DFT results

* BiSbSe2Te (R3m): PET-OMAD-S+D3(BJ) (machine-learned potential) volume 27.1 Å³/atom
* hexagonal CuRh (No. 187), +2% (0001) biaxial strain, out-of-plane dimension fixed: DFT (PBEsol) density of states within about 0.2 eV of the Fermi level 1.399 states/eV per atom, mean Fermi velocity 2.695 10⁵ m/s, spin polarisation near the Fermi level -15.94 %, largest spin moment on one atom 0.267 μB, energy relative to the unstrained cell 15.09 meV/atom, mean in-plane stress, positive in tension 9.486 GPa
* cubic TlO₄Cl (No. 216), biaxial ε∥ = +0.75%, (110) plane: r2SCAN meta-GGA calculated band gap 5.06 eV
* WMoS4, sheet, +2% uniaxial strain along a shortest lattice vector, other dimensions held: LAK ionization energy 6.04 eV
* orthorhombic TiZrPb₂O₆ (No. 25): DFT (PBE) volume 14.4 Å³/atom
* cubic perovskite CoCaO₃, at a pressure of 4 GPa: DFT (PBEsol) (remark: doubtful) net magnetic moment 0.48 μB/atom
* orthorhombic Al₄P₃As (No. 38), in the unit cell of Al₄P₃Sb: GFN1-xTB (tight binding) (remark: without LO-TO splitting) highest zone-center phonon frequency 363 cm-1
* hexagonal CaKCO₃F (No. 187): r2SCAN meta-GGA (remark: without LO-TO splitting) highest zone-center phonon frequency 1475 cm-1
* rutile TiO₂: HSE03 calculated smallest direct gap 3.043 eV; vs experiment: smallest direct gap 3.2 eV (rutile)
* Al3As2Sb (P3m1): DFT (PBEsol) elastic Debye temperature 338.3 K, hole mass (harmonic mean over directions) 0.228 m_e
* cubic TiCaO₃: DFT (PBEsol) lowest optical phonon at the zone centre (negative if imaginary) -136.0 cm⁻¹
* SnSb₂Te₄, nanosheet, biaxial strain ε∥ = +1.2%: HSE06 hybrid DFT electron affinity 4.46 eV
* orthorhombic GaInPAs (No. 24), -0.5% uniaxial deformation along [010]: SevenNet-0 (machine-learned potential) volume 24.8 Å³/atom
* rhombohedral AlGa₄As₅ (No. 160): PET-MAD-S 1.6 (machine-learned potential) (remark: without LO-TO splitting) highest zone-center phonon frequency 374 cm-1
* hexagonal Co₆MgGe₆ (No. 191), biaxial ε∥ = +3%, (0001) plane: PET-OMAD-S (machine-learned potential) energy relative to the unstrained cell 22.27 meV/atom, mean in-plane stress, positive in tension 8.867 GPa
* TiSiO4 (Pmma): DFT (PBE) lowest optical phonon at the zone centre (negative if imaginary) -70.44 cm⁻¹
* cubic MnCoLa₂O₆ (No. 225): DFT (PBE) (remark: doubtful: it includes the strain energy of another functional's geometry) formation energy -2.37 eV/atom
* trigonal InGaSb₂ (No. 156): DFT-LDA (remark: doubtful) density of states within about 0.2 eV of the Fermi level 0.029 states/eV per atom
* NaAgCl2 (P4/mmm): PET-MAD-S 1.6 (machine-learned potential) bulk modulus 39 GPa
* Y2In3N5 (R-3m), on the lattice of Y2Sc3N5: DFT (PBE) hole mass (harmonic mean over directions) 0.427 m_e
* BN, nanosheet: HSE06 hybrid DFT ionization energy 6.61 eV
* tetragonal SnRu₂SrO₆ (No. 123), at a pressure of 8 GPa: DFT (PBEsol) volume 11.5 Å³/atom
* monoclinic Zn₁₃Fe (No. 12), under +3% shear between [100] and [010]: PET-OMat-S (machine-learned potential) energy relative to the unstrained cell 1.861 meV/atom, shear stress 1.381 GPa
* trigonal AlNbN₂ (No. 164), biaxial ε∥ = -2.4%, (0001) plane: DFT (PBE) density of states within about 0.2 eV of the Fermi level 0.230 states/eV per atom, energy relative to the unstrained cell 23.11 meV/atom, mean in-plane stress, positive in tension -16.58 GPa
* orthorhombic Co₂Fe₃ (No. 69), biaxial ε∥ = +1.5%, (001) plane: PET-OMat-S (machine-learned potential) energy relative to the unstrained cell 4.649 meV/atom, mean in-plane stress, positive in tension 4.251 GPa
* tetragonal Ru₂TaTi (No. 123): r2SCAN meta-GGA density of states within about 0.2 eV of the Fermi level 0.742 states/eV per atom, mean Fermi velocity 3.327 10⁵ m/s
* SiC (R-3m): AM05 lowest optical phonon at the zone centre (negative if imaginary) 192.9 cm⁻¹
* orthorhombic AlIn₃Sb₃As (No. 47): PET-MAD-S 1.6 (machine-learned potential) volume 25.7 Å³/atom
* AlPO4 (I-4), +2.4% uniaxial strain along [110]: revPBE mean electron effective mass 0.58 m_e
* monoclinic PdCoFe₂B₂ (No. 8): SevenNet-0 (machine-learned potential) (remark: without LO-TO splitting) highest zone-center phonon frequency 656 cm-1
* rhombohedral Ta₃Nb₂C₅ (No. 160): DFT (PBEsol) volume 13.1 Å³/atom
* SnSb₂S₂Te₂, nanosheet: HSE06@PBE calculated smallest direct gap 0.599 eV